La4Rh7P6 (space group Im-3m) by r²SCAN → bulk modulus B0 128 GPa
NaLiSe (space group Pnma, no. 62) by r²SCAN → shear modulus 23.4 GPa, elastic modulus 56.9 GPa, Poisson's ratio ν 0.22, calculated density 3.09 g cm⁻³, bulk modulus 33.2 GPa, universal anisotropy index (5G_V/GR + KV/KR − 6) 0.17
Nb₅Pd (space group Cmmm, no. 65) by r²SCAN → E_f -0.10 eV atom⁻¹
Co₃(AsO₄)₂ (space group P2₁/c, no. 14) by r2SCAN+U → effective mass of electrons 0.41 m₀
Pd₉InBi₂ (space group P4/mmm, no. 123) by r²SCAN → occupation n_4d per Pd atom 9.3, occupied Pd 4d band center relative to the Fermi level -2.89 eV, occupation n_5s per In atom 1.2, occupied In 5s band center relative to the Fermi level -6.06 eV, occupation n_5p per In atom 1.9, occupied In 5p band center relative to the Fermi level -3.97 eV
TlCuCrCl₆ (space group C2, no. 5) by r2SCAN+U+rVV10 → hole mass 12° off [10−1] 1.4 m₀, hole effective mass along [010] 2.3 m₀, hole mass 17° off [101] 8.2 m₀
Y₁₂MgCo₅ (space group Immm, no. 71) by r²SCAN → total magnetic moment per atom 0.00 μB per atom
PtCu₂Sn₄ (space group R-3m, no. 166) by r²SCAN → bandwidth of hyperbolic dispersion 0.00 eV, mean interband ε″ (800–2500 nm) 36
Cu₃GeO₄ (space group Cm, no. 8) by r²SCAN → elastic constant C46 -9.4 GPa
KAgZnCl5 (space group C2/c) by HSE → theoretical minimum direct energy gap 1.26 eV
Rb2LiFeF6 (space group Fm-3m) by r2SCAN+U → separation of the two highest valence bands in the VBM spin channel 0.16 eV
NaCo(CO₃)₂ (space group R-3, no. 148) by r2SCAN+U → effective mass of electrons 11.00 m₀
PtV₄S₈ (space group P6₃/mmc, no. 194) by r²SCAN → 5d-projected local density of states at the Fermi level per eV per platinum atom 0.67, 3d-projected local density of states at the Fermi level per eV per vanadium atom 0.76, 3p-projected local density of states at the Fermi level per eV per sulfur atom 0.15
La₃ScIn₄ (space group P4/mmm, no. 123) by r²SCAN → unscreened Drude plasma energy 2.92 eV, lowest principal unscreened plasma frequency 1.99 eV, lowest plasmon excitation energy 11.78 eV, −Re(ε)/Im(ε) at a wavelength of 633 nm 0.11, opaque-surface solar absorptance α_sol 40 %, T_lum (film thickness 10 nm) 22 %
LaY₂Au (space group Pnma, no. 62) by r²SCAN → EFG tensor eigenvalue Vzz for La -9.48 ×10²¹ V/m², EFG asymmetry (La) 0.47, La NQCC (absolute value) 47.2 MHz, highest zero-field quadrupole resonance frequency of the La nuclei 9.89 MHz, EFG tensor eigenvalue Vzz for Y 5.46 ×10²¹ V/m², EFG asymmetry (Y) 0.57
Y₅Sc₃Se₈ (space group R-3m, no. 166) by r²SCAN → EFG tensor eigenvalue Vzz for Sc -0.05 ×10²¹ V/m², EFG asymmetry (Sc) 0.88, Sc NQCC (absolute value) 0.279 MHz, highest zero-field quadrupole resonance frequency of the Sc nuclei 0.055 MHz
Tl₂PaBr₆ (space group P2₁/c, no. 14) by r2SCAN+rVV10 shifted to the HSE06 gap → n(0) 1.92, high-frequency relative permittivity 3.70, RI at 589 nm 1.96, zero-frequency electronic birefringence Δn(0) 0.010, double refraction for 589 nm light 0.011, V-number 32
Ti₂Fe₂Rh₂GaAl (space group P-4m2, no. 115) by r²SCAN → shear modulus 129 GPa, elastic modulus 321 GPa, Poisson's ratio ν 0.25, calculated density 8.14 g cm⁻³, bulk modulus 214 GPa, universal anisotropy index (5G_V/GR + KV/KR − 6) 0.00
Mo₄Rh₂Ir₃ (space group C2/m, no. 12) by r²SCAN → L* (CIELAB colour) 85, CIELAB red-green coordinate a* 1, CIELAB b* 1, CIE 1976 a,b chroma 1
ScHf2Zn (space group I4/mmm) by r²SCAN → L* (CIELAB colour) 77, CIELAB red-green coordinate a* -2, CIELAB b* 5, CIE 1976 a,b chroma 5
Sr2GaWO6 (space group P21/c) by r2SCAN+U → nearest-neighbour bond length d(W–O) 1.91 Å, nearest-neighbour bond length d(Ga–O) 1.94 Å, nearest-neighbour bond length d(Sr–O) 2.55 Å
TaNbNiRh (space group P4mm) by r²SCAN → occupation n_5d per Ta atom 3.9, occupied Ta 5d band center relative to the Fermi level -2.70 eV, occupation n_4d per Nb atom 4.3, occupied Nb 4d band center relative to the Fermi level -2.59 eV, occupation n_3d per Ni atom 8.8, occupied Ni 3d band center relative to the Fermi level -2.02 eV
CaLaCuSi₃ (space group Fmmm, no. 69) by r²SCAN → average Bader volume per Ca atom 14.2 Å³, average Bader volume per La atom 22.5 Å³, average Bader volume per Cu atom 19.3 Å³, average Bader volume per Si atom 23.0 Å³
Ba₂TiTe₄ (space group P2₁/m, no. 11) by r2SCAN+rVV10 → theoretical minimum direct energy gap 1.44 eV, bandgap calculated with spin–orbit coupling (SOC) 1.37 eV